Calculated properties

lithium tin fluoride LiSnF$_{5}$ (space group C2/c, no. 15) by DFT-r2SCAN → closest Li–F contact distance 1.85 angstrom, closest Sn–F contact distance 1.94 angstrom
bismuth magnesium cobalt oxide BiMgCo$_{3}$O$_{8}$ (space group R$\bar{3}$m, no. 166) by r2SCAN+SOC → spin-splitting energy ΔE (VB) 0.00 meV, linear spin-splitting coefficient for holes 0.00 eV Å, spin-orbit-induced spin splitting in the conduction band 0.00 meV, spin-splitting parameter α of the conduction band 0.00 eV Å